r²SCAN gives LiMn2RhPt2 (P4/mmm) a net magnetization of 0.00 μB/atom.
r²SCAN gives triclinic CrMoN₅Sc₂ (P-1) a largest atomic magnetic moment of 2.37 μ_B, a μ_0M of 0.00 T and an energy of the lowest non-ferromagnetic order relative to the ferromagnetic state of -93 meV per magnetic atom.